YFe$_2$Ga$_2$C [#123] / hybrid DFT (HSE06) / bulk modulus 168 GPa
Ti$_4$MoWAl$_6$ [#12] / DFT-PBEsol / bulk modulus 142 GPa
CsMg4PAs2 [P4/mmm] / vdW-DF-cx / bulk modulus 31 GPa
Hg$_3$ZnSe$_2$Te$_2$ [#160] / PET-MAD-S 1.6 (machine-learned potential) / bulk modulus 44 GPa
InYSn2 [P4/mmm] / PET-MAD-S 1.6 (machine-learned potential) / bulk modulus 53 GPa
NbTa$_2$Mo [#216] / hybrid DFT (HSE06) / bulk modulus 218 GPa
LiGdPtGe2 [I-4m2] / SevenNet-l3i5 (machine-learned potential) / bulk modulus 95 GPa
SnZnS2 [R-3m] / DFT (LDA) / bulk modulus 82 GPa